Calculated properties

We ran RPBE//rev-vdW-DF2 on SiClI$_{3}$(ads) on Si-terminated MoSi$_{2}$(112), tetragonal phase (remark: the same calculation in rev-vdW-DF2 missed its lab check on binding energies; an adsorbate has partly split) and found that its adsorption Gibbs free energy ΔG$_{ads}$(T, p) at T = 200 °C and p = 10 Pa, harmonic approximation is 0.58 eV, its adsorption Gibbs free energy ΔG$_{ads}$(T, p) at T = 300 °C and p = 10 Pa, harmonic approximation is 0.83 eV and its adsorption Gibbs free energy ΔG$_{ads}$(T, p) at T = 400 °C and p = 10 Pa, harmonic approximation is 1.08 eV.
We ran r²SCAN+rVV10//rev-vdW-DF2 on the Mo(CH$_{2}$CHCH$_{2}$)$_{4}$ adsorbate on Mo(110) (remark: the same calculation in rev-vdW-DF2 missed its lab check on binding energies) and found that its adsorption Gibbs free energy ΔG$_{ads}$(T, p) at T = 200 °C and p = 10 Pa, harmonic approximation is -2.02 eV, its adsorption Gibbs free energy ΔG$_{ads}$(T, p) at T = 300 °C and p = 10 Pa, harmonic approximation is -1.76 eV and its adsorption Gibbs free energy ΔG$_{ads}$(T, p) at T = 400 °C and p = 10 Pa, harmonic approximation is -1.50 eV.
We ran optB88-vdW//rev-vdW-DF2 on the CO$_{2}$ adsorbate on Ir(111) (remark: the same calculation in rev-vdW-DF2 missed its lab check on binding energies) and found that its adsorption Gibbs free energy ΔG$_{ads}$(T, p) at T = 200 °C and p = 10 Pa, harmonic approximation is 0.72 eV, its adsorption Gibbs free energy ΔG$_{ads}$(T, p) at T = 300 °C and p = 10 Pa, harmonic approximation is 0.91 eV and its adsorption Gibbs free energy ΔG$_{ads}$(T, p) at T = 400 °C and p = 10 Pa, harmonic approximation is 1.09 eV.
We ran RPBE//rev-vdW-DF2 on NH$_{3}$ adsorbed on Si-terminated IrSi(011) (axes b < a < c) (remark: the same calculation in rev-vdW-DF2 missed its lab check on binding energies) and found that its adsorption Gibbs free energy ΔG$_{ads}$(T, p) at T = 200 °C and p = 10 Pa, harmonic approximation is 0.33 eV, its adsorption Gibbs free energy ΔG$_{ads}$(T, p) at T = 300 °C and p = 10 Pa, harmonic approximation is 0.55 eV and its adsorption Gibbs free energy ΔG$_{ads}$(T, p) at T = 400 °C and p = 10 Pa, harmonic approximation is 0.77 eV.